Calculated properties

InGaZnO₄ in a low-density amorphous state at 5.53 g/cm³, In atom (neighbours O at 2.03, 2.10, 2.13 and 2.18 Å; H at 1.94 Å; nearest metal In at 3.21 Å; 1.94 Å from the defect) at an O vacancy holding one H (charge -1; as H on metal; the missing O was bonded to 3 In and 1 Zn; nearest metals In at 1.7 Å, Zn at 2.0 Å, In at 2.5 Å, In at 2.7 Å and In at 2.8 Å); LAK on r2SCAN geometries (remark: such values missed their lab check, which had only other elements; a learned potential made the glass; it may ionize in a larger cell; metals trap two of the electrons, and in HSE06 such forms are almost never as stable as charge +1); nuclear quadrupole interaction constant C_Q(¹¹⁵In): 212 MHz; EFG tensor asymmetry: 0.69